B3LYP-D4/C-PCM gives intermediate 2 for NH3-aided hydrolysis of the Ge–Si bond of GeH(SiH3)(OH)–SiH3, a cluster model of SiGe, in water (3 further explicit waters, etchant at 1 mol/L, associative path; at this point: with the bond broken and a new group on the center) a d(Ge–Si) for the bond to the leaving group of 4.287 Å. rev-vdW-DF2 predicts that C2H6(ads) → C2H5(ads) + H(ads) on Al/Cu-terminated θ-CuAl2(101) has a d_TS(C-H), breaking bond of 1.64 Å, a TS imaginary mode frequency with a frozen slab (absolute value) of 963 cm^-1, a transition-state net Bader charge of the adsorbate of -0.54 e and a zero-point vibrational energy correction to the forward reaction barrier of -0.18 eV. r2SCAN meta-GGA gives an interstitial hydrogen atom adjacent to substitutional oxygen on the selenium site (H_i–O_Se) in 2H-WSe2 (2H polytype, at the measured lattice, charge 0, C3v symmetry, local vibrational mode: the 3rd highest of 4) (remark: a nearby empty level may soften the modes too much) a harmonic frequency shift on replacing the defect's hydrogen with deuterium of -11.8 cm^-1, a ν(H)/ν(D) (harmonic, H → D at the defect) of 1.028 and a change in harmonic vibrational frequency upon ¹⁸O labeling of the ¹⁶O atom of the defect of -21.6 cm^-1. HSE06 hybrid DFT predicts that a tin vacancy adjacent to substitutional tantalum on the tin site (V_Sn–Ta_Sn) in rutile SnO2 (charge -2, spin 1/2, about C1 symmetry, nucleus: Sn with 6 O at 2.05 to 2.08 Å, 3.98 Å from the atom with the most spin) (remark: the isotropic part lacks core polarization) has a Fermi contact term of the ¹¹⁹Sn hyperfine interaction of 21.4 MHz and an anisotropic ¹¹⁹Sn hyperfine coupling constant b (A∥ = a + 2b) of -0.28 MHz. r2SCAN+rVV10 gives a C atom (bonded to 3 C) of intact adsorbed Pt(MeCp)Me3 on bare Ru(0001) slab (0.99 nm⁻² coverage) (remark: partly dissociated, with a bond stretched by over 18%; at best metastable, as a reacted form is lower) a lower end of the C–C bond-length range of 1.36 Å, a max. C-C bond distance of 1.48 Å and a z coordinate relative to the highest non-hydrogen atom of the slab without adsorbate of 3.0 Å. r2SCAN meta-GGA gives a Ga atom (with a share of the trapped electrons; neighbours O at 1.92, 1.92 and 1.99 Å; nearest metal In at 2.72 Å; 2.61 Å from the defect) at interstitial H (charge -1; as a hydroxyl; nearest metals Ga at 2.3 Å, Ga at 2.4 Å, In at 2.5 Å, Ga at 2.6 Å and In at 2.9 Å) in amorphous In-Ga-Zn oxide (In:Ga:Zn = 1:2:1) (remark: not checked against measurements; a learned potential made the glass; metals trap two of the electrons, and in HSE06 such forms are almost never as stable as charge +1; includes a lasting rearrangement of the glass; without the cell's charged background, about 0.2 eV higher per unit of positive charge; with the core hole its sign may differ) a ΔE_B(Ga 1s, initial state) with respect to the pristine-film Ga average of 0.56 eV and a Ga 1s binding energy shift without final-state effects, relative to the same atom in the absence of the defect of 0.42 eV. HSE06 hybrid DFT predicts that substitutional zinc on the yttrium site (Zn_Y) in cubic Y2O3 (charge +1, spin 1, on the Y site with 6 O at a mean 2.28 Å, about C2 symmetry, nucleus: Zn with 4 O at 2.00 to 2.17 Å, part of the defect, 2.8 Å from the atom with the most spin) (remark: a lower, rearranged state exists) has a ⁶⁷Zn electric quadrupole coupling e²qQ/h of -9.85 MHz, a nuclear quadrupole coupling asymmetry η of 0.53, a local spin population from Voronoi analysis of -0.005 electrons, an integrated s spin density inside the atomic PAW sphere of -0.006 electrons, an integrated p spin density inside the atomic PAW sphere of -0.007 electrons and a d-orbital spin population in the atom's PAW sphere of 0.013 electrons. binary-encounter-Bethe (BEB) theory on G0W0 levels//ωB97X-D3(BJ) gives gaseous NbO(NH2) (name: amidooxoniobium) (remark: not checked against measurements) an electron-impact TICS at 50 eV of 9.92 Å², an electron-impact TICS at 70 eV of 10.4 Å², an electron-impact TICS at 100 eV of 10.1 Å², an electron-impact TICS at 200 eV of 8.11 Å², an electron-impact TICS at 500 eV of 4.83 Å² and an electron-impact TICS at 1000 eV of 2.95 Å². HSE06 ΔSCF on r2SCAN+rVV10 geometries gives an N atom (bonded to 2 C and Zr) of intact adsorbed ZrCp(NMe2)3 on clean amorphous InGaZnO4 surface (0.86 nm⁻² coverage) (remark: not checked against measurements; one small patch, and a learned potential made the glass; at best metastable, as a reacted form is lower) a N 1s core-level binding-energy shift relative to N bonded to 2 C and Zr in gaseous ZrCp(NMe2)3, averaged over 3 such atoms of 0.54 eV. rev-vdW-DF2 gives an ordered monolayer of the alkene C6H12 (C-H* + R-CH=CH2 → C-CH2CH2R*, R = butyl) on diamond(111) fully terminated by H, one H per top-layer C atom (coverage 5.21 molecules nm⁻², 2 per surface cell) (remark: not checked against measurements) an energy of reaction per attached molecule starting from the unfunctionalised substrate and the gas (negative if downhill) of -0.63 eV and a monolayer formation energy per unit area from the uncoated surface and the gas (negative if favourable) of -3.3 eV/nm². DFT (PBEsol) gives Si3N4 (P31c) (α-Si3N4-type structure, in tension along [0001], other stresses relaxed) (remark: not checked against measurements) a nominal tensile strain at the stress maximum of 27.5 %. HSE06-D3(BJ)//r2SCAN+rVV10 gives the reaction O-H* + O-Ti(C5Me5)(OMe)2* → (O)2Ti(C5Me5)(OMe)* + MeOH (later ligand exchange; following O-H* + Ti(C5Me5)(OMe)3 → O-Ti(C5Me5)(OMe)2* + MeOH; the grafted Ti is bonded to one O of the surface) on anatase TiO2(001) surface hydroxylated with 4.7 singly coordinated (terminal) OH per nm² (1.28 nm² supercell) (remark: not checked against measurements) a reaction energy to the separated products of 0.48 eV, an overall reaction energy to separated products, best site found of 0.33 eV, a pre-desorption reaction energy (to adsorbed products) of 0.13 eV and an energy cost of desorbing the gaseous product from the surface of 0.35 eV. PBEsol on rescaled r2SCAN geometries predicts that a freestanding 1.13 nm (100) film of HfN (Fm-3m) (number of atomic layers N = 5) (remark: not checked against measurements) has an energy ΔE above the bulk crystalline phase (T = 0 K) of 0.216 eV/atom and an excess energy per unit nominal surface area at 0 K of 1.72 J m⁻². r2SCAN meta-GGA predicts that the Cl_Mo-O_i pair in Mo (Im-3m) (supercell, N_sites = 108) (remark: not checked against measurements; the interaction reaches far, so further shells and periodic images may matter) has a maximum binding energy among the configurations examined (attraction positive) of 2.047 eV. DD-PBE0 on HSE06 geometries predicts that Rh on Si's site in 4H-SiC (P63mc) (4H polytype, charge -1, spin 1, on the hexagonal site of Si, about Cs symmetry, nucleus: C with 4 Si at 1.87 to 1.89 Å, 4.77 Å from the atom with the most spin, mean of 2 alike) (remark: the ground state is unsure) has a carbon-13 contact hyperfine coupling of 9.08 MHz, a b(¹³C) (where A∥ = a + 2b) of 0.81 MHz and a local spin population from Voronoi analysis of 0.016 electrons. HSE06 on r2SCAN geometries gives a Ga atom (bonded to 5 O; 2.52 Å from the defect) at an O vacancy (charge +2; the missing O was bonded to 3 In and 1 Ga; nearest metals In at 2.3 Å, In at 2.3 Å, Ga at 2.5 Å, In at 2.9 Å and Ga at 3.6 Å) in amorphous InGaO_x (In/Ga = 1/2) (remark: such values missed their lab check; a learned potential made the glass; includes a lasting rearrangement of the glass; the sign means little, as η is near 1) a quadrupole interaction constant C_Q of the ⁷¹Ga nucleus of -11.5 MHz. r2SCAN+rVV10 gives a surface Zr atom (bonded to 5 O, and to O of the adsorbate; 1.2 Å below the adsorbate-free surface's top heavy atom; one of 2 alike) beside reacted MoO2Cl2 (split into ClMoO2 (on O and Zr) and Cl (on Zr)) on bare monoclinic ZrO2(001) (coverage 0.93 per nm²) (remark: the surface is metastable, as it has a lower form; other products may be lower) a smallest bond length d(Zr–O) of 1.96 Å, a maximum bond distance r_max(Zr–O) of 2.30 Å and a bond length between surface Zr and adsorbate O of 2.14 Å. r2SCAN meta-GGA predicts that an O atom (bonded to 2 Ga and 1 Zn; 2.07 Å from the defect) at an O vacancy (charge +2; the missing O was bonded to 3 Ga; nearest metals Ga at 1.5 Å, Ga at 2.0 Å, Ga at 2.8 Å, Ga at 3.0 Å and Ga at 3.4 Å) in amorphous GaZnO_x (Ga/Zn = 5/1) (remark: not checked against measurements; a learned potential made the glass; without the cell's charged background, about 0.2 eV higher per unit of positive charge; with the core hole its sign may differ) has a ΔE_B(O 1s, initial state) with respect to the pristine-film O average of -0.22 eV and an O 1s binding energy shift without final-state effects, relative to the same atom in the absence of the defect of -0.44 eV. DD-r2SCAN gives an interstitial nitrogen atom (N_i) in HfZrO4 (Pc) (N↑ − N↓ equivalent to 1 μB at q = +4 and 0 μB at q = +3, higher-lying local minimum at q = +3) (remark: one charge is never the lowest (negative U); an unsure charge correction) a generalized coordinate change ΔQ, charge states +4/+3 of 3.09 amu^½ Å and a maximum displacement of any atom between the q = +4 and q = +3 geometries of 0.40 Å. r2SCAN+rVV10 predicts that Si-doped 180° (010) domain wall (Si on the Hf site) in the polar orthorhombic Pca2_1 phase of HfO2 (in-register polar layers, tetragonal pattern unchanged, biaxial strain -2% in the plane normal to the polar axis, defect charge 0, non-polar parent-cell position (0, 0, 0), 1 defect/52 Å² of wall) (remark: not checked against measurements) has an absolute difference in defect energy between the two domains of 0.001 eV. r2SCAN+rVV10 gives the band of the bend of GeH bonded to three Si (2 modes per cell) at the reacting site after the step GeH4(g) → GeH3* + H* (at neighbouring atoms of two dimers in one row (bare Ge and bare Ge)) on pristine Si(001)(2×1) (2.4 nm² surface cell) (remark: not checked against measurements; the product may have lower forms) an absolute IR intensity A per cell (E-field perpendicular to the surface) of 0.1 km/mol. RPBE on rescaled r2SCAN geometries gives Ar at a vacancy trap on the Mo sublattice of MoN (Pnma) (Ar coordinated by 6 N and 8 Mo) (remark: not checked against measurements; the small cell strains the interstitial, raising its energy) an interstitial Ar–vacancy binding energy without zero-point correction (positive = attractive) of 5.13 eV and a zero-point-corrected vacancy binding energy E_bind of interstitial Ar (ZPE from r2SCAN, positive when binding is favorable) of 5.13 eV. HISS gives extra O atom at an interstitial site near the amorphous Al2O3/amorphous SiO2 interface (within amorphous Al2O3, 0.9 Å off interface 2, attached to 4 Al in charge state q = +2, to 4 Al in charge state q = -2) (remark: one site in one model; shallow levels aren't counted; a charge that is stable in HSE06 wasn't tried in r2SCAN; the defect moves or rebonds away from this site) a stable charge state at the a-Al2O3 VBM of 2 e and a thermodynamically stable charge state for E_F at the a-Al2O3 CBM of -2 e. rev-vdW-DF2 gives the reaction acac* → CH3CCHC(CH3)O* + O* on Al-terminated NiAl(100) (acac: acetylacetonate) (remark: this method missed its lab check) an energy barrier for the surface reaction from the adsorbed initial state of 0.25 eV. LAK on r2SCAN geometries predicts that a Ga atom (bonded to 5 O; 2.34 Å from the defect) at interstitial H (charge +1; as a hydroxyl; nearest metals Ga at 2.3 Å, Ga at 2.5 Å, Ga at 2.7 Å, In at 2.9 Å and In at 3.1 Å) in amorphous In-Ga oxide (In:Ga = 1:5) (remark: such values missed their lab check; a learned potential made the glass) has a quadrupole interaction constant C_Q of the ⁷¹Ga nucleus of -11.6 MHz. transition-state theory on RPBE with PBEsol's prefactor predicts that a lone Mg adatom on stepped Hf(0001) at the B step (triangular microfacet) (remark: the same calculation in r2SCAN+rVV10 missed its lab check on barriers; the program warned about an electronic state) has a per-path rate constant for interlayer hopping down the step at 25 °C of 3.7 s⁻¹, a per-path rate constant for interlayer hopping down the step at 100 °C of 930 s⁻¹, a per-path rate constant for interlayer hopping down the step at 250 °C of 510000 s⁻¹ and a per-path rate constant for interlayer hopping down the step at 400 °C of 1.7e+07 s⁻¹. r2SCAN meta-GGA gives an interstitial carbon atom (C_i) in Ti5Si3 (P6_3/mcm) (preferred site, C with 6 Ti nearest neighbors, CH4 as C source and H2 as by-product) (remark: not checked against measurements) an energy of solution ΔE_sol (ZPE not included) of -0.67 eV and a ZPE-corrected solution energy of -1.24 eV. ωB97M-V/SMD//B3LYP-D4 gives the intermediate in the aqueous cleavage of the Si-N bond of Si(NHSiH3)(NH2)2-NH2 (a cluster model of silicon nitride) by F⁻ with NH4⁺ (3 further explicit waters, etchant at 1 mol/L, its parts already together, associative path; at this point: adduct) a Si-N Wiberg bond order (bond to the leaving group) of 0.42, a central Si atomic charge (IAO) of 1.76 e, a leaving N atom charge (IAO) of -0.78 e and a Wiberg bond order of the new Si–F bond of 0.47. HSE06 hybrid DFT predicts that interstitial oxygen adjacent to substitutional indium on the gallium site (O_i–In_Ga) in β-Ga2O3 (lowest-energy configuration for each charge state) (remark: the pair may not be bound; the supercell may bias an open shell's anisotropy; not checked against measurements) has a variation in defect formation energy with Fermi level at the top of the valence band, charge state +1, isotropic volume change of -1.5% of 285 meV, a variation in defect formation energy with Fermi level at the top of the valence band, charge state +1, isotropic volume change of +1.5% of -278 meV, a formation energy at -2% (001) biaxial strain relative to the unstrained crystal, charge state +1, Fermi level at the valence band maximum of 512 meV, a formation energy at +2% (001) biaxial strain relative to the unstrained crystal, charge state +1, Fermi level at the valence band maximum of -391 meV, a ΔE_f (q = +1, E_F = E_VBM) at -1% strain under uniaxial stress along [100] of 38 meV and a ΔE_f (q = +1, E_F = E_VBM) at +1% strain under uniaxial stress along [100] of -35 meV. PBE0-D4//rev-vdW-DF2 gives gaseous Ti2(thd)2(OiPr)6 in the saturated vapor over solid Ti2(thd)2(OiPr)6 (molecular crystal, sp. gr. P-1, primitive cell with 1 formula unit, packing borrowed from the Hf analogue (hypothetical), fully ordered model of a disordered crystal) (remark: the same calculation in rev-vdW-DF2 missed its lab check on differences between like compounds; melting and decomposition are ignored; this method overstates metal-organics' vapor pressures, on average over tenfold; a very soft mode may overstate the entropy and pressure) a mole fraction at the temperature giving a vapor pressure of 1 Torr of 1e-05. harmonic transition-state theory on rev-vdW-DF2 predicts that O2* dissociation to 2 O* on CH2CHCH2/Ir(211) at a coverage of 1.8 CH2CHCH2/nm² (supercell area of 1.09 nm²) (remark: this method missed its lab check on clean surfaces' barriers; any barrier to entering the layer is left out; no saddle was found on the path) has a log10 of the reactive uptake coefficient at 300 °C, excluding site blocking by the layer of 0.0. optB88-vdW//rev-vdW-DF2 gives CH3CH2I* → CH3CHI* + H* on Rh(111) at a MeCp precoverage of 1.9 nm⁻² (supercell area of 1.57 nm²) (remark: the same calculation in rev-vdW-DF2 missed its lab check on clean surfaces' barriers; only an estimate, as no saddle converged; further bonds break past the saddle; the top lies below the separated reactants or products) an energy barrier for the surface reaction from the adsorbed initial state of 0.46 eV.